formula, space group, system, theory, result
C2 N3 Zr5, R-3m, +1.2% biaxial strain in the (0001) plane, PBEsol, volume per atom 12.4 A^3/atom
CdZnS2, R3m, "-3% biaxial strain in the (0001) plane, other dimensions held", optB88-vdW, elastic strain energy 18.02 meV per atom; avg. in-plane stress (+ = tension) -4.574 GPa
Mo1 Pd1 Si1, F-43m, -, PET-OMat-S (machine-learned potential), lowest ω_opt(Γ) (< 0 if imaginary) 182.6 cm⁻¹
Al6 Cu3 Ir1 Ru4, Amm2, +0.5% biaxial strain in the (001) plane, vdW-DF, density of states within about 0.4 eV of the Fermi energy 0.489 states/eV per atom
Mo1 Re1 S4, -, "two-dimensional (2D) nanosheet, +3% biaxial strain in its plane", PBEsol, "density of states within about 0.2 eV of the Fermi energy 0.574 states/eV per atom; elastic strain energy 16.22 meV per atom; average in-plane stress σ2D (+ tensile, − compressive) 2.442 N/m"
Au1 Bi1 Pd1 Sn1, P3m1, -, PBE, computed energy gap 0.00 eV
GaAlNSb, P3m1, -, r2SCAN, DOS at the Fermi level 0.314 states/eV per atom
F6 Na1 Tl1 Zn2, Pmm2, -, PBE, Hill-averaged shear modulus GH 28.34 GPa; modulus of elasticity (Hill average) 74.63 GPa; Poisson's ratio νH in the Hill approximation 0.317; longitudinal sound velocity vl (polycrystalline) 4.377 km/s; polycrystalline shear wave velocity 2.266 km/s